At the r²SCAN+rVV10 level, the band of the rock of CH3 bonded to Si (the 3rd highest in wavenumber of 3 such; one mode per cell) at the reacting site after the step Si-H* + SiMe3(NMe2) → Si-SiMe3* + HNMe2 on H-saturated Si(100)-2×1 (two H per dimer, one on each Si) (simulation cell of 1.2 nm²) (remark: the product may have lower forms) shows a vibrational frequency in the harmonic approximation of 667 cm^-1 and a harmonic wavenumber after deuteration (H → D) of 502 cm^-1. According to r²SCAN+rVV10, a gain peak (mostly the scissor of NH2 bonded to Hf and N) in the infrared difference spectrum (after less before, reacting groups only, field normal to the surface, 20 cm-1 line width) of the step N-HfCl3* + N2H4 → N-HfCl2(NHNH2)* + HCl (earlier: HfCl4 binds at N-H and loses Cl as HCl) on β-Si3N4(0001) with 6.0 NH2/nm² and 6.0 NH/nm² (simulation cell of 1.5 nm²) (remark: such values missed their lab check in r2SCAN+rVV10; the product may have lower forms) has a vibrational frequency in the harmonic approximation of 1622 cm^-1. According to RPBE at r²SCAN's lattice, As at the N position neighboring P at the N position in wurtzite gallium nitride (No. 186) (charge +1, C1 symmetry, local vibrational mode: the 2nd highest of 3, in a phonon gap) (remark: its lab check passed, but had no case like this) has a vibrational frequency in the harmonic approximation of 465 cm^-1. At the r²SCAN+rVV10 level, the band of the umbrella of CH3 bonded to C (one mode per cell) at the reacting site after the step Ru(EtCp)2 → C14H17Ru* + H* (Ru(EtCp)2 dissociates at a C-H bond of an ethyl's CH3) on clean Ir(111) (simulation cell of 1.0 nm²) (remark: such values missed their lab check in r2SCAN+rVV10; the product may have lower forms) shows a vibrational frequency in the harmonic approximation of 1377 cm^-1.